Simulation summary

r²SCAN+rVV10 predicts that face-centered cubic Pt (100)/h-YInO₃ (101̄0) (remark: this method failed a lab check: work of separation) has a work per unit area to separate the interface into two free surfaces of 1.80 J m⁻². r²SCAN+rVV10 predicts that hexagonal ScB₂ (112̄0)/cubic MgS (100) (remark: this method failed a lab check: work of separation) has a work per unit area to separate the interface into two free surfaces of 1.35 J m⁻². r²SCAN+rVV10 gives body-centered cubic Na (100)/NaCl-type NdSb (100) a work per unit area to separate the interface into two free surfaces of 0.617 J m⁻², a d_min (film–substrate) of 3.07 Å and a Φ(film) − Φ(substrate) of -1.27 eV. HSE06 + spin-orbit coupling gives the interface of In₀.₁₂₅Ga₀.₈₇₅As₀.₁₂₅Sb₀.₈₇₅ with AlAs₁₋ₓSbₓ (x = 0.8125), strained to AlAs₀.₁₈₇₅Sb₀.₈₁₂₅ (001) a conduction band offset ΔEc (positive if lower in the first layer) of 0.511 eV, a valence band offset ΔEv (positive if lower in the second layer) of 0.551 eV, a calculated band gap of the first layer of 0.430 eV and a calculated band gap of the second layer of 1.49 eV.